compound & symmetry & functional & cell volume per atom [Å3/atom] \\
\hline
Ga2CuPd & Fm-3m & rSCAN & 13.9 \\